Simulation summary

- shorted metal-ferroelectric-metal structure of Pca2_1 Hf0.5Zr0.5O2(001) with Mo(110) as top and bottom electrodes, 8 cation planes thick, ordered alloy, bcc Mo strained to fit the film, abrupt single-domain model, polarization counted from cubic fluorite, with Sr in place of all the outermost cations and 1 O removed for each outermost cation at its top interface, polarized toward the top interface, at the interface that the polarization points toward: r2SCAN+rVV10 (remark: not checked against measurements; the film became distorted at an interface; the film reconstructed here) number of contacts from film Sr to electrode Mo, normalized by interface area 22.7 per nm², minimum Sr(film)–Mo(electrode) interatomic distance d_min 3.34 Å, mean interfacial bond length between film Sr and electrode Mo 3.75 Å